Computed values

VMoN2 in P-6m2
functional: r2SCAN
remark: doubtful: it includes the strain energy of another functional's geometry
energy of formation: -0.86 eV/atom

AlIn3P4 in P-43m
functional: WC
energy of formation: -0.29 eV/atom